Simulation summary

trigonal Nb6CN2 [P-31m, No. 162] / rev-vdW-DF2 (remark: doubtful: it includes the strain energy of another functional's geometry) / formation energy per atom -0.9 eV atom⁻¹
trigonal LaPbSbO6 [P312, No. 149] / r2SCAN / formation energy per atom -2.0 eV atom⁻¹
monoclinic Ag2Se3STa2O14 [Pm, No. 6] / MACE-MPA-0+D3(BJ) (machine-learned potential) / formation energy per atom -1.6 eV atom⁻¹
cubic AgRa2ReS6 [Fm-3m, No. 225] / PBEsol / formation energy per atom -0.8 eV atom⁻¹
rhombohedral Ca3MoO6 [R-3, No. 148] / PBEsol / formation energy per atom -2.8 eV atom⁻¹
orthorhombic Ca2PdPtAu2Al4 [Amm2, No. 38] / PET-MAD-S 1.6 (machine-learned potential) / formation energy per atom -0.8 eV atom⁻¹
orthorhombic Ca3Hf2TiIr3Ga3 [Imm2, No. 44] / r2SCAN / formation energy per atom -0.5 eV atom⁻¹
rhombohedral La7YGe3Se5 [R3m, No. 160] / PET-OMat-S (machine-learned potential) / formation energy per atom -1.6 eV atom⁻¹